Calculated properties

r²SCAN on r²SCAN+rVV10 geometries predicts that a C atom (bonded to 3 H and Si; one of 2 alike) of intact adsorbed SiMe2(NMe2)2 on hydroxyl-covered wurtzite-type ZnO(0001) bearing 5.6 bridge-bonded OH groups per square nanometer (at a coverage of 0.92/nm²) (remark: the slab has an unscreened polarization field; a bond of the surface opens) has an initial-state Bader charge of C (no core hole) of -0.57 e, a C Bader charge (core-hole state, incl. hole charge) of -1.31 e, a ΔN_Bader of the adsorbate (core-hole state minus ground state, overestimates charge transfer) of 0.16 and a range of initial-state C 1s core-level shifts among like atoms (max − min) of 0.30 eV.
r²SCAN on r²SCAN+rVV10 geometries gives a C atom (in CO; bonded to O, and to Ir of the surface) of the adsorbed product of the step W(CO)6 → W(CO)5* + CO* on adsorbate-free Ir (111) facet (at a coverage of 0.98/nm²) (remark: the product may have lower forms) an initial-state Bader charge of C (no core hole) of 1.00 e, a C Bader charge (core-hole state, incl. hole charge) of 0.30 e and a ΔN_Bader of the adsorbate (core-hole state minus ground state, overestimates charge transfer) of 1.13.
r²SCAN on r²SCAN+rVV10 geometries predicts that a C atom (in C6H17N2OZr; bonded to 2 H, N and C; one of 2 alike) of the adsorbed product of the step O-Zr(NEtMe)3* + H2O → O-Zr(NEtMe)2(OH)* + HNEtMe (earlier: Zr(NEtMe)4 binds at O-H and loses NEtMe as HNEtMe) on hydroxylated hexagonal La2O3(0001), with 10.0 OH per nm² (coverage 0.83 per nm²) (remark: one of several forms of this termination; the surface is metastable, as it has a lower form; the product may have lower forms) has an initial-state Bader charge of C (no core hole) of 0.40 e and a range of initial-state C 1s core-level shifts among like atoms (max − min) of 0.16 eV.
r²SCAN on r²SCAN+rVV10 geometries gives a C atom (bonded to 3 H and C; one of 2 alike) of intact adsorbed ZnEt2 on bare a-Al₂O₃ surface (at a coverage of 0.90/nm²) (remark: one small patch, and a learned potential made the glass; at best metastable, as a reacted form is lower; a bond of the surface opens) an initial-state Bader charge of C (no core hole) of 0.01 e, a C Bader charge (core-hole state, incl. hole charge) of -1.08 e, a ΔN_Bader of the adsorbate (core-hole state minus ground state, overestimates charge transfer) of 0.10 and a range of initial-state C 1s core-level shifts among like atoms (max − min) of 0.23 eV.
r²SCAN on r²SCAN+rVV10 geometries predicts that a C atom (in C2H2F3O2; bonded to 3 F and C) of reacted CF3COOH (turned into C2H2F3O2 (with H from the slab, on Si)) on hydrogen-terminated silicon (111) with one hydrogen atom on each outermost silicon atom (at a coverage of 0.87/nm²) (remark: other products may be lower) has an initial-state Bader charge of C (no core hole) of 1.83 e, a C Bader charge (core-hole state, incl. hole charge) of 0.90 e and a ΔN_Bader of the adsorbate (core-hole state minus ground state, overestimates charge transfer) of 0.11.
DFT-r2SCAN gives a C substitutional on O neighboring a Be substitutional on Ga (C_O–Be_Ga) in β-gallium sesquioxide (charge +1, on the O site with 3 Ga at 1.84 to 1.94 Å and the Ga site with 4 O at 1.84 to 1.87 Å, atom: C with 1 O at 1.28 Å, 1 Be at 1.68 Å and 1 Ga at 2.04 Å, part of the defect) a ground-state partial charge on carbon from Bader analysis of 0.04 e.
r²SCAN on r²SCAN+rVV10 geometries gives a C atom (in C6H18N3Zr; bonded to 3 H and N; one of 6 alike) of the adsorbed product of the step N-H* + Zr(NMe2)4 → N-Zr(NMe2)3* + HNMe2 on TiN(111) with a complete NH monolayer at the would-be N positions (at a coverage of 1.08/nm²) (remark: an idealized termination; the product may have lower forms) an initial-state Bader charge of C (no core hole) of 0.38 e and a range of initial-state C 1s core-level shifts among like atoms (max − min) of 0.39 eV.
r²SCAN on r²SCAN+rVV10 geometries predicts that a C atom (bonded to 3 H and C; one of 3 alike) of intact adsorbed Y(EtCp)3 on α-cristobalite SiO2(101) with 4.9 single silanols per nm² (coverage 0.61 per nm²) has an initial-state Bader charge of C (no core hole) of -0.04 e, a C Bader charge (core-hole state, incl. hole charge) of -1.08 e, a ΔN_Bader of the adsorbate (core-hole state minus ground state, overestimates charge transfer) of 0.06 and a range of initial-state C 1s core-level shifts among like atoms (max − min) of 0.21 eV.
r²SCAN on r²SCAN+rVV10 geometries gives a C atom (in C6H7; bonded to 3 H and C) of reacted Pt(MeCp)Me3 (split into C3H9Pt (on Al) and C6H7 (on Al)) on bare Al(111) (coverage 0.91 per nm²) (remark: other products may be lower; the hole is probably overscreened in this small cell; a charge-transfer final state, so the main line may lie higher) a C Bader charge (core-hole state, incl. hole charge) of -1.12 e and a ΔN_Bader of the adsorbate (core-hole state minus ground state, overestimates charge transfer) of 0.50.
r²SCAN on r²SCAN+rVV10 geometries predicts that a C atom (bonded to H and 2 N; C-N 1.33 to 1.34 Å) of intact adsorbed 1,2,4-triazole on hydroxylated anatase TiO₂ (001) facet with 4.7 singly coordinated OH groups per nm² (at a coverage of 0.78/nm²) (remark: the real surface's full reconstruction is left out) has an initial-state Bader charge of C (no core hole) of 1.08 e, a C Bader charge (core-hole state, incl. hole charge) of -0.22 e and a ΔN_Bader of the adsorbate (core-hole state minus ground state, overestimates charge transfer) of 0.15.
r²SCAN on r²SCAN+rVV10 geometries gives a C atom (in C5H7O; bonded to 2 C and O, and to 2 Ti of the surface) of reacted acetylacetone (enol) (split into C5H7O (on Ti), O (on Ti) and H (on Ti)) on adsorbate-free Ti (0001) facet (at a coverage of 0.84/nm²) (remark: other products may be lower) an initial-state Bader charge of C (no core hole) of -0.08 e, a C Bader charge (core-hole state, incl. hole charge) of -0.85 e and a ΔN_Bader of the adsorbate (core-hole state minus ground state, overestimates charge transfer) of 0.77.
r²SCAN on r²SCAN+rVV10 geometries gives a C atom (in C2CoNO3; bonded to O and Co; one of 2 alike) of the adsorbed product of the step Co(CO)3(NO) → Co(CO)2(NO)* + CO on Si₃N₄(0001) (β phase, NH₂: 6.0 nm⁻², NH: 6.0 nm⁻²) (at a coverage of 0.67/nm²) (remark: the product may have lower forms) an initial-state Bader charge of C (no core hole) of 0.94 e.
r²SCAN on r²SCAN+rVV10 geometries predicts that a C atom (in C5HF6O2; bonded to O and 2 C; one of 2 alike) of reacted hexafluoroacetylacetone (enol) (split into C5HF6O2 (on Hf) and H (on O)) on aminated monoclinic HfO2(001), with 3.8 bridging NH2 and 3.8 bridging OH per nm² (coverage 0.95 per nm²) (remark: the surface is metastable, as it has a lower form; other products may be lower) has an initial-state Bader charge of C (no core hole) of 0.91 e and a range of initial-state C 1s core-level shifts among like atoms (max − min) of 0.11 eV.
r²SCAN on r²SCAN+rVV10 geometries predicts that a C atom (in C6H14NSi; bonded to 3 H and C; one of 4 alike) of reacted SiH3(NiPr2) (split into C6H14NSi (on Ta) and 3 × H (on Ta)) on adsorbate-free Ta (110) facet (at a coverage of 0.81/nm²) (remark: other products may be lower) has an initial-state Bader charge of C (no core hole) of 0.07 e and a range of initial-state C 1s core-level shifts among like atoms (max − min) of 0.09 eV.
r²SCAN on r²SCAN+rVV10 geometries gives a C atom (in C4H10AlO; bonded to H, O and 2 C) of the adsorbed product of the step O-H* + AlMe2(OiPr) → O-AlMe(OiPr)* + CH4 on amorphous Ta₂O₅ with 4.7 OH groups/nm² (at a coverage of 0.79/nm²) (remark: one small patch, and a learned potential made the glass; the surface is metastable, as it has a lower form; the product may have lower forms) an initial-state Bader charge of C (no core hole) of 0.55 e, a C Bader charge (core-hole state, incl. hole charge) of -0.55 e and a ΔN_Bader of the adsorbate (core-hole state minus ground state, overestimates charge transfer) of 0.08.
r²SCAN on r²SCAN+rVV10 geometries gives a C atom (bonded to 2 H, O and C; one of 3 alike) of intact adsorbed (3-aminopropyl)triethoxysilane on Ru(0001)-p(2×2)-O (θ = 1/4, hcp sites) (at a coverage of 0.57/nm²) (remark: the hole is probably overscreened in this small cell) a C Bader charge (core-hole state, incl. hole charge) of -0.57 e and a ΔN_Bader of the adsorbate (core-hole state minus ground state, overestimates charge transfer) of 0.30.